At the DFT-HSE06 level, calcite-type GaBO<sub>3</sub> shows a theoretical least direct gap of 6.26 eV and a theoretical band gap with spin-orbit coupling of 6.25 eV.
At the r2SCAN+rVV10 level, β-Ta<sub>2</sub>N(11-2-1)/NaCl-type TbAs(100) shows a work of separation of 2.01 J/m², a shortest distance across of 2.47 Å and a contact potential of 0.344 eV.
At the r2SCAN+rVV10 with HSE06 band edges level, a film of tetragonal Ba<sub>4</sub>As<sub>2</sub>O(001) on cubic CdSe(110) shows a valence offset (film less substrate) of 1.06 eV and a conduction offset (film less substrate) of 0.799 eV.
According to r2SCAN+rVV10 with HSE06 band edges, a film of tetragonal LiOH(001) on tetragonal LaCuOS(001) has a valence offset (film less substrate) of -2.96 eV and a conduction offset (film less substrate) of 0.367 eV.